Calculated properties

With SCAN0, we obtain for Li2TlAsSe2S2 in Fmm2 an enthalpy of mixing ΔH$_{mix}$ from the I-42m end members Li$_{2}$TlAsS$_{4}$ and Li$_{2}$TlAsSe$_{4}$ of 3.610 meV atom⁻¹.